Calculations on an O atom (bonded to 2 In and 1 Zn; 3.36 Å from the defect) at an O vacancy holding one H (charge +1; as H on metal; the missing O was bonded to 2 In and 1 Ga; nearest metals Ga at 1.7 Å, In at 2.1 Å, Zn at 3.3 Å, In at 3.4 Å and In at 3.6 Å) in amorphous InGaZnO4 of low density (4.75 g/cm³) with LAK on r2SCAN geometries (remark: such values missed their lab check; a learned potential made the glass; includes a lasting rearrangement of the glass) yield a nuclear quadrupole coupling constant C_Q of ¹⁷O of -4.33 MHz.